Computed values

Compound, Space group, Case, Functional, Remark, Result
Zr diffusion along the coincidence interface of Cu(111) with Ta-terminated WC-type TaN(0001), -, "matched at 4:3 surface cells, rotated by 30°, TaN strained by -0.6% and -0.6%", r²SCAN, this method missed its lab check; an idealized interface, energy change on segregation from the lowest-energy site in bulk Cu (negative if energetically favourable) -0.26 eV
amorphous InGaZnO4, -, "one Kr atom, at one cell's bottleneck, in a ring of 3 Ga, 2 In, 1 Zn and 6 O atoms, centred 0.95 Å from the nearest atom of the undisturbed glass, closest contact Kr to Zn 2.45 Å, at the transition state", r2SCAN+rVV10, "a learned potential made the glass; bonds of the glass change; one of the path's saddles is unconfirmed, so the barrier may be too low; a lower path may be missing", "maximum guest harmonic frequency in the frozen-host approximation 220 cm^-1; guest harm. vib. freq. (2nd highest, glass fixed) 150 cm^-1"
ordered Sc0.125Al0.875N, No. 8, "substitutional Cd on the Sc site, ordered alloy", HSE, not checked against measurements, "zero-phonon transition energy for electron capture by the q = 0 defect 4.18 eV; dFC (electron capture, initial charge state 0) 0.60 eV; average phonon energy for electron capture in charge state 0 76 meV; lower bound on the HR factor for electron capture at charge 0 8.0; configuration-coordinate crossing-point barrier for electron capture by the 0 charge state 5.30 eV; PL peak position for radiative electron capture by the 0 charge state 3.58 eV"
"Hf(NEtMe)4 adsorbed on Si(100)-(2×1), with one F on each dimer atom", -, 0.42 intact molecules per nm², ωB97M-V//r2SCAN+rVV10, "not checked against measurements; partly dissociated, with a bond stretched by over 18%; at best metastable, as a reacted form is lower in r2SCAN+rVV10", "energy of adsorption, negative when adsorption is favorable -1.39 eV"
hafnon (HfSiO4), -, "Ti–vacancy complex (Ti_Hf–V_O), charge -1, spin 1/2, about Cs symmetry, nucleus: O with 1 Si at 1.64 Å, 1 Hf at 2.09 Å and 1 Ti at 2.21 Å, 2.21 Å from the atom with the most spin", PBEsol on HSE06 geometries, "the sign means little, as η is near 1", nuclear quadrupole coupling constant of ¹⁷O -3.00 MHz
HCl-mediated Zn–Te bond scission in the ZnTe model cluster Zn(OH)(H2O)2-TeH in water, -, "with 3 extra waters treated explicitly, 1 mol L⁻¹ preassembled etchant, metal first coordinates the incoming group", r2SCAN-D4/SMD//B3LYP-D4, this method missed its lab check; includes the metal's uptake of water; the metal may hold too few waters, "free energy of the pre-reaction complex with respect to the isolated reactants at 25 °C -58.3 kJ mol⁻¹; ΔG_TS1 relative to the sum of the isolated reactants (Zn–Cl bond making, T = 25 °C) -40.4 kJ mol⁻¹; free energy at 25 °C of the intermediate with the bond unbroken and a new non-aqua ligand on the metal centre, relative to the isolated reactants -74.6 kJ mol⁻¹; ΔGPC relative to isolated reactants (T = 25 °C) -37.3 kJ mol⁻¹"
m-HfO2, -, "Sn–Cu complex (Sn_Hf–Cu_i), charge +1, atom: O with 1 Cu at 1.99 Å, 3 Hf at 2.20 to 2.40 Å and 1 Sn at 2.21 Å, 2.0 Å from the defect", r²SCAN, -, O Bader charge q (ground state) -1.32 e; O Bader charge variation ΔQ with respect to the perfect lattice 0.04 e
reconstructed clean C54-TiSi2(001) after adsorption of 3.8 F per nm², -, 1.57 nm² surface cell, r2SCAN+rVV10, "a rebuilt layer, which a real surface needn't reach", "q_Ti from Bader analysis before modification, averaged over surface Ti that will bond to 1 added F 1.25 e; mean atoms-in-molecules (AIM) Bader charge after the modification for surface Ti having 1 added F in its coordination shell 1.54 e; avg. length of intact Ti–Si/Ti–Ti back bonds, before modification, surface Ti binding 1 added F 2.636 Å; post-modification mean length of intact back-bonds to Si and Ti at surface Ti sites with 1 added F 2.771 Å"
one Ta atom on unsupported 1H-MoS2 monolayer at 4% biaxial tensile strain with a closest pair of S vacancies split between the two faces, -, TS for passing through the sheet, r2SCAN+rVV10, -, sheet deformation energy 2.40 eV
amorphous HfOF2 (a-HfOF2), -, "reaction Hf* + 4 F* + 4 Sn(acac)2(g) → Hf vacancy + Hf(acac)4(g) + 4 SnF(acac)(g) at a top Hf atom (originally bonded to 6 F), 1.39 nm² surface cell", RPBE//r2SCAN+rVV10, r2SCAN+rVV10 missed its lab check on which materials etch; one site of one small amorphous model, total reaction energy per atom removed 0.39 eV
ordered Hf0.5Zr0.5O2, No. 7, "C–La complex (C_O–La_Zr), ferroelectric orthorhombic phase with alternating (001) planes of Hf and Zr, q = 0, S = 1/2, at the O site neighboring 1 Hf and 2 Zr at 2.11 Å on average, near-C1 symmetry", DD-PBE0 on HSE06 geometries, -, integrated spin density summed over all C sites 0.68 electrons; integrated spin density summed over all Hf sites 0.01 electrons; integrated spin density summed over all La sites 0.02 electrons; integrated spin density summed over all O sites 0.25 electrons; integrated spin density summed over all Zr sites 0.04 electrons
AlN(10-10) with all Al on-top sites singly occupied by NH2 and all N on-top sites by H, -, "band of the rock of NH2 bonded to Hf (the lower in wavenumber of 2 such; 2 modes per cell) at the reacting site before the step N-H* + N-Hf(NH2)3* → (N)2Hf(NH2)2* + NH3 (earlier: HfCl4 binds at N-H and loses Cl as HCl, then NH3 replaces the grafted group's Cl with NH2, releasing HCl (three times)), cell area 0.9 nm²", r2SCAN+rVV10, "less sure, as it couples to atoms that were held", proportion of the band due to the named motion 28 %
"fully H-terminated diamond (111), i.e. one H atop each top-layer C", -, "ordered monolayer of the alkene C10H20 (C-H* + R-CH=CH2 → C-CH2CH2R*, R = octyl), molecular coverage 4.56 nm⁻², 1 per periodic cell", r2SCAN+rVV10 on rev-vdW-DF2 geometries, this kind of calculation missed its lab check; such changes were mostly too negative, Φ_coated − Φ_uncoated (step in E_vac at zero band bending) -0.40 eV
polar orthorhombic (Pca21) ZrO2 with Si on 3.12% of the cation sites and Ti on 3.12% of the cation sites, -, "stress-free, one quasi-random Zr30SiTiO64 cell, single domain, axis 1 the long one and 3 along the polarization as counted from fluorite", GGA-PBEsol, not checked against measurements; the polar phase is strongly distorted, elastic tensor component C44 67 GPa; elastic tensor component C55 46 GPa; elastic tensor component C66 75 GPa
NbC, Fm-3m, Os on C's site, RPBE on r2SCAN geometries, not checked against measurements; the ideal crystal is unstable in this method, dissolution energy of Os with bulk Os and diamond as reference states 5.97 eV
Ni2Si, No. 62, substitutional Bi on the Si site, optB86b-vdW on r2SCAN geometries, not checked against measurements, heat of solution of bismuth (references: bulk Bi and bulk Si) 3.53 eV
Ga-Zn-O in the amorphous phase (Ga:Zn at. ratio 1:2), -, "O atom (bonded to 1 Ga and 2 Zn; 3.97 Å from the defect) at interstitial H (charge +1; as a hydroxyl; nearest metals Zn at 2.4 Å, Zn at 2.5 Å, Zn at 2.6 Å, Zn at 3.2 Å and Zn at 3.2 Å)", r²SCAN, such values missed their lab check; a learned potential made the glass, ¹⁷O NMR quadrupolar coupling parameter C_Q 4.78 MHz; asymmetry ηQ of the quadrupole coupling tensor 0.78
the reaction MoI4* → MoI3* + I* on Mo(110) precovered with 10.7 NH per nm², -, 1.12 nm² cell, optB88-vdW//rev-vdW-DF2, "the same calculation in rev-vdW-DF2 missed its lab check on clean surfaces' barriers; the layer rearranges into a higher form than its reference, and a lower one may exist; the barrier may be far too high, as the path may not begin at the reactant's lowest pose", activation energy from the adsorbed reactant 0.37 eV
"Ti replacing Hf in a stack of amorphous HfO2 and amorphous SiO2 between TiN(001) electrodes, O excess 1.7 nm⁻²", -, "11.4 Å from the electrode's outer plane at interface 1 (with the amorphous HfO2) and 0.8 Å from the boundary between the oxides, in the amorphous HfO2, at a site bonded to 6 O, 8.6×10¹³ per cm²", LAK, one site in one model; the charge is unsure, stable charge state for EF at the electrode Fermi level -1 e
rhombohedral LaAlO3, -, "Mg–vacancy complex (Mg_Al–V_O), charge -1, atom: O with 1 Al at 1.85 Å, 1 Mg at 2.01 Å and 4 La at 2.48 to 2.84 Å, 2.0 Å from the defect", PBEsol ΔSCF on r2SCAN geometries, such values missed their lab check, O 1s XPS chemical shift relative to the defect-free host -0.46 eV
"ZnO(10-10) (wurtzite, clean surface)", -, "surface Zn atom (bonded to 3 O, and to C of the adsorbate; level with the adsorbate-free surface's top heavy atom) beside the adsorbed product of the step AlMe3 → AlMe2* + Me*, surface concentration Γ = 0.75 nm⁻²", r2SCAN+rVV10, the product may have lower forms, minimum Zn–O bond length 1.93 Å; distance from Zn to its farthest bonded O neighbor 2.02 Å; Zn(surface)-C(adsorbate) bond distance 2.26 Å
amorphous In-Ga-Zn oxide (In:Ga:Zn = 10:1:1), -, "O atom (bonded to 3 In and 1 Zn at 2.17 to 2.44 Å), defect-free, quenched sample 6", r2SCAN with semicore states, "such values missed their lab check; a learned potential made the glass; the sign means little, as η is near 1", ¹⁷O NMR quadrupolar coupling parameter C_Q -1.52 MHz
polar orthorhombic (Pca21) HfO2 with Gd on 12.5% of the cation sites and compensating vacancies on 3.12% of the O sites, -, "(111) film at -2% biaxial strain, one quasi-random Hf28Gd4O62 cell, uniform polarization reversal with the polar and spacer layers swapping roles", DFT-LDA, the same calculation in r2SCAN+rVV10 missed its lab check; includes an atom's hop to another site; real films switch at far lower fields, "intrinsic Ec from the steepest slope of the path (forward) 17.5 MV/cm; backward-switching intrinsic Ec, from the steepest gradient of the energy–polarization path 3.2 MV/cm"
diamond-cubic Ge, No. 227, "Bi–S complex (Bi_Ge–S_Ge), at the measured lattice, charge -1, Cs symmetry, local vibrational mode: the highest of 2, an asymmetric Ge-S-Ge stretch", r²SCAN, -, KE(defect S)/KE(mode) 0.78; greater of the fractional contributions to the mode kinetic energy from the 2 Ge neighbours 2.27 Å away from the S of the defect 0.10; lesser of the fractional contributions to the mode kinetic energy from the 2 Ge neighbours 2.27 Å away from the S of the defect 0.10; vibration angle of the defect's S atom from a ⟨110⟩ direction 0 °